Simulation summary

When the (11-20) BaInO₆Te surface (P312) (d_slab = 8.2 Å) is calculated with LDA, the computed bandgap is 0.0 eV. We ran HSE12s+SOC on the (110) MoPdV₂ surface (P4/mmm) (d_slab = 6.5 Å) and found that its computed bandgap is 0.0 eV. When the (110) CsCl-type LiTl surface (d_slab = 7.2 Å) is calculated with HSE06, the computed bandgap is 0.0 eV. When Mg2Eu (P63/mmc) is calculated with PBEsol, the computed bandgap is 0.0 eV. When the (010) CrO₄W surface (Cmmm) (d_slab = 6.7 Å) is calculated with PBEsol+SOC (remark: not the ground state), the computed bandgap is 0.0 eV. We ran HSE03 on Sc5Sb4S (I4/mmm) and found that its computed bandgap is 0.0 eV. When the (11-20) BaO₆Ta₂ surface (P-31m) (d_slab = 8.0 Å) is calculated with BEEF-vdW, the computed bandgap is 4.1 eV. In experiments on bulk BaO6Ta2 (orthorhombic), the band gap is 4.1 eV. We ran PBEsol+DMFT on NiPd3Au2Zn2 (Fmmm) and found that its computed bandgap is 0.0 eV. When As₂Cd₄CsP (P4/mmm) is calculated with HSE06, the computed bandgap is 1.0 eV. We ran PBEsol on the (100) HgS₃Zn₂ surface (Imm2) (d_slab = 7.8 Å) and found that its computed bandgap is 1.7 eV. We ran MS-B86bl on the (100) surface of PbO2 (Pnma) (12.2 Å film) and found that its computed bandgap is 0.0 eV. Measurements on bulk PbO2 (β, P42/mnm) find an optical gap of 1.7 eV. When a two-dimensional crystal of STeW (Pmma) (thickness of 2 layers) is calculated with HSE06+D3, the computed bandgap is 1.6 eV. We ran BEEF-vdW on the (110) Bi₄Sc₅Sn surface (I4/m) (d_slab = 13.2 Å) and found that its computed bandgap is 0.0 eV. When Zn3NiO4 (Cmmm) is calculated with r2SCANh (remark: not the ground state), the computed bandgap is 2.4 eV. We ran r2SCAN on AgCdGaTe₃ (Cc) and found that its computed bandgap is 0.4 eV. We ran HSE06 on I₅In₄Rb (I4/m) and found that its computed bandgap is 2.4 eV. When the (010) surface of ScZrCoSi2 (C2/m) (7.7 Å film) is calculated with HSEsol, the computed bandgap is 0.0 eV. We ran PBEsol on the (001) surface of ZrMoGe (Pnma) (4.1 Å film) and found that its computed bandgap is 0.0 eV. We ran LDA on Ge₂Ni₄PdPt₃Ti₂ (I4mm) and found that its computed bandgap is 0.0 eV. When the (10-10) N₂ScY surface (R-3m) (d_slab = 3.8 Å) is calculated with r2SCAN+SOC, the computed bandgap is 1.9 eV. We ran HSE06 on a (001) surface slab of Ba₄PPt (around 10 Å in thickness, indices relative to the ordered structure's axes, outermost Pt exchanged for Au) and found that its computed bandgap is 0.0 eV. When Al₄AsBiP₂ (I-4) is calculated with WC, the computed bandgap is 0.8 eV. We ran HSEsol on the (100) In₅Ti₂Zr surface (I4/mmm) (d_slab = 8.5 Å) and found that its computed bandgap is 0.0 eV. We ran r2SCAN+rVV10 on the (110) CrO₄Pd surface (I4₁md) (d_slab = 6.7 Å) (remark: doubtful: the gap is so narrow that the bands may be crossed or inverted) and found that its computed bandgap is 0.0 eV.